{"formula": "Ni substituting for Ti at the coherent interface of C54 TiSi2(001) with O-terminated α-quartz SiO2(0001)", "case": "one solute atom per 0.59 nm², matched at 1:1 surface cells, rotated by 0.1°, SiO2 strained by -2.9% and -3.4%, with a the shortest axis and c the longest", "xc": "PBEsol", "remark": "not checked against measurements; an idealized interface, with no sites tried inside the SiO2", "segregation energy from a substitutional site in bulk TiSi2 (negative if bound) (most stable site) [eV]": -1.19}